When a substitutional lead impurity at the aluminum site (site 4 of 4) in MnAl5 (No. 11) (on 1 of 30 sublattice sites) is calculated with LDA (remark: doubtful: it includes the strain energy of another functional's geometry), the substitution energy is 1.05 eV.
We ran HSE06 on a substitutional chlorine impurity at the selenium site (next to 1 Ge, 3 Li and 2 Zr) in Li2GeZrSe4 (No. 10) (on 1 of 16 sublattice sites) (remark: doubtful: it includes the strain energy of another functional's geometry) and found that its substitution energy is -0.08 eV.
We ran r²SCAN+D3(BJ) on a substitutional sulfur impurity at the oxygen site in silver metaborate (No. 122) (on 1 of 16 sublattice sites) and found that its substitution energy is 2.14 eV.
When a substitutional arsenic impurity at the tellurium site (site 3 of 3) in W2Mo2S5Te3 (No. 156) (on 1 of 9 sublattice sites) is calculated with LDA (remark: doubtful: it includes the strain energy of another functional's geometry), the substitution energy is 0.32 eV.
We ran optB88-vdW on Nb substituting for Ti in Ti2WAl (Fm-3m) (1 in 16) (remark: doubtful: it includes the strain energy of another functional's geometry) and found that its substitution energy is 0.30 eV.
When a substitutional chlorine impurity at the selenium site in Sb2S2Se (No. 160) (on 1 of 7 sublattice sites) is calculated with HSE06+D3(BJ) (remark: doubtful: it includes the strain energy of another functional's geometry), the substitution energy is 0.11 eV.
We ran PBEsol on a substitutional rhenium impurity at the bismuth site (6-fold site) in bismuth dioxide (No. 2) (on 1 of 12 sublattice sites) and found that its substitution energy is -3.76 eV.
When a substitutional chromium impurity at the zinc site in wurtzite zinc sulfide (No. 186) (on 1 of 18 sublattice sites) is calculated with r²SCAN, the substitution energy is 1.16 eV.
We ran r²SCAN on a substitutional zirconium impurity at the scandium site (site 2 of 2) in MgSc4In3 (No. 51) (on 1 of 16 sublattice sites) and found that its substitution energy is 0.37 eV.
When Cu substituting for Hf in cubic Hf3N4 (I-43d) (1 in 12) is calculated with LDA (remark: doubtful: it includes the strain energy of another functional's geometry), the substitution energy is 8.14 eV.
We ran PBEsol on a substitutional palladium impurity at the hafnium site in hafnium germanate (No. 88) (on 1 of 8 sublattice sites) and found that its substitution energy is 11.71 eV.
When Bi substituting for Se (next to 3 Cu and 1 Ge) in orthorhombic Cu2GeSe3 (Imm2) (1 in 15) is calculated with r²SCAN, the substitution energy is 1.79 eV.
When a substitutional indium impurity at the zinc site in Hf3ZnO (No. 63) (on 1 of 6 sublattice sites) is calculated with r²SCAN+rVV10, the substitution energy is 0.44 eV.
We ran r²SCAN on a substitutional germanium impurity at the arsenic site in HfTiAsP (No. 164) (on 1 of 8 sublattice sites) and found that its substitution energy is 1.16 eV.
When a substitutional indium impurity at the zinc site (site 1 of 3) in Ca2PdZn4Si3 (No. 115) (on 1 of 12 sublattice sites) is calculated with r²SCAN+rVV10, the substitution energy is 0.71 eV.
We ran r²SCAN+SOC on Y substituting for La (next to 3 S and 3 Se) in La8AsSe4S3 (R-3m) (1 in 16) (remark: doubtful: it includes the strain energy of another functional's geometry) and found that its substitution energy is 0.54 eV.
When a substitutional cobalt impurity at the palladium site (4-fold site) in Y2Pd3RhGe4 (No. 21) (on 1 of 9 sublattice sites) is calculated with r²SCAN+rVV10 (remark: doubtful: it includes the strain energy of another functional's geometry), the substitution energy is 0.61 eV.
When a substitutional gold impurity at the platinum site (site 1 of 4) in CoPt4Ni3Si8 (No. 6) (on 1 of 8 sublattice sites) is calculated with r²SCAN, the substitution energy is 1.99 eV.
When a substitutional indium impurity at the aluminum site (5-fold site) in CaPt4Al6 (No. 187) (on 1 of 18 sublattice sites) is calculated with optB88-vdW (remark: doubtful: it includes the strain energy of another functional's geometry), the substitution energy is 1.40 eV.
We ran r²SCAN+SOC on a substitutional indium impurity at the copper site in chalcopyrite copper gallium telluride (on 1 of 8 sublattice sites) (remark: doubtful: it includes the strain energy of another functional's geometry) and found that its substitution energy is 1.59 eV.
We ran vdW-DF2 on a substitutional ruthenium impurity at the zinc site (site 3 of 3) in tetragonal zinc phosphide (on 1 of 24 sublattice sites) (remark: doubtful: it includes the strain energy of another functional's geometry) and found that its substitution energy is 1.64 eV.
We ran r²SCAN on Mo substituting for V (site 3 of 3) in Ta4V3Rh (P4/mmm) (1 in 12) and found that its substitution energy is -0.45 eV.
When a substitutional aluminum impurity at the indium site in Bi2Te3-type indium(III) telluride (on 1 of 14 sublattice sites) is calculated with HSE06+D3(BJ), the substitution energy is -0.18 eV.
When a substitutional antimony impurity at the indium site in thortveitite-type indium disilicate (on 1 of 10 sublattice sites) is calculated with r²SCAN (remark: doubtful), the substitution energy is 2.12 eV.
When a substitutional boron impurity at the aluminum site (site 6 of 6) in Al6PAsSb4 (No. 1) (on 1 of 24 sublattice sites) is calculated with PBEsol, the substitution energy is 2.10 eV.
We ran LDA on a substitutional boron impurity at the zinc site in PbZn3S4 (No. 215) (on 1 of 12 sublattice sites) (remark: doubtful: it includes the strain energy of another functional's geometry) and found that its substitution energy is 2.50 eV.
We ran PET-MAD-S 1.6 (machine-learned potential) on a substitutional palladium impurity at the silver site in La4AgZn3 (No. 123) (on 1 of 4 sublattice sites) and found that its substitution energy is -0.92 eV.
When a substitutional antimony impurity at the selenium site in Pb2Cd2S3Se (No. 166) (on 1 of 4 sublattice sites) is calculated with LDA, the substitution energy is 1.91 eV.
When a substitutional mercury impurity at the palladium site in A15 Ti3Pd (on 1 of 8 sublattice sites) is calculated with PET-MAD-S 1.6 (machine-learned potential), the substitution energy is 0.99 eV.
When a substitutional germanium impurity at the mercury site in mercuric oxide (No. 154) (on 1 of 12 sublattice sites) is calculated with HSE06 (remark: doubtful: it includes the strain energy of another functional's geometry), the substitution energy is -1.91 eV.
We ran PBEsol on a substitutional palladium impurity at the aluminum site in MoSi2-type Au2Al (No. 139) (on 1 of 9 sublattice sites) and found that its substitution energy is 0.82 eV.
When a substitutional antimony impurity at the tantalum site (site 1 of 2) in 4Hb-tantalum disulfide (on 1 of 12 sublattice sites) is calculated with PBEsol (remark: doubtful: it includes the strain energy of another functional's geometry), the substitution energy is 4.33 eV.